We ran rVV10 on In6Se7S in R-3m, #166 (intermediate defect pair) and found that its density of states within about 0.4 eV of the Fermi level is 0.207 states/eV per atom and its interaction energy of the pair (negative for attraction) is -0.013 eV.
We ran r2SCAN meta-GGA on the (10-10) Mg6Pt2Ag surface in P-3m1, #164 (4.0 Å thin film) and found that its work function is 3.15 eV.
We ran PET-OMat-S (machine-learned potential) on the (10-11) SrAg2Te2 surface in P-3m1, #164 (14.2 Å thin film) and found that its surface energy is 0.15 J/m².
When the Cd_Ag defect in Ca4MgAg in P4/mmm, #123 (1-in-4 replacement) is calculated with HSE06 hybrid DFT, the substitution energy is -0.09 eV.
We ran HSE06 hybrid DFT on TaNbW2 in Fm-3m, #225 and found that its density of states within about 0.2 eV of the Fermi level is 0.649 states/eV per atom and its mean Fermi velocity is 7.515 10⁵ m/s.
When a neutral Se vacancy (site 1 of 2) in Sc6SiAs2Se3 in C2/m (36-atom cell, from the pure elements) is calculated with DFT (PBEsol), the defect formation energy is 4.05 eV.
We ran DFT (PBEsol) on Sn substituting for Pt in WPt2 in Immm (1 in 18) and found that its substitution energy is 1.82 eV.
When the Sb_Nb defect in Ba2LaNbO6 in C2/m, #12 (1-in-4 replacement) is calculated with HSE06 hybrid DFT, the computed widest gap near the Fermi level is 4.672 eV and the computed gap between filled and empty levels is 4.672 eV.
When the (010) Sc3Rh surface in Pnma, #62 (8.4 Å thin film) is calculated with HSE12s (remark: doubtful: it includes the strain energy of another functional's geometry), the surface energy is 1.37 J/m².
When ScRuSi in P-62m, #189 is calculated with PBEsol+DMFT, the largest lasting moment of a d shell in the paramagnet is 0.037 μB, the largest instantaneous moment of a d shell is 1.443 μB and the mass enhancement of the quasiparticles is 1.055.
When Sn2Pb19S15Se6 in Cm, #8 (long dopant–dopant distance) is calculated with DFT (PBEsol), the lattice constant a is 7.276 Å, the lattice constant b is 12.61 Å, the lattice constant c is 24.15 Å and the shortest distance between the two Sn atoms is 7.119 Å.
We ran HISS on the (001) Sc2MoO6 surface in P42/mnm, #136 (13.9 Å thin film) and found that its electron affinity is 1.92 eV.